Computed values

Al3P2As (P3m1), at 2 GPa; optB88-vdW; calculated smallest direct gap 2.505 eV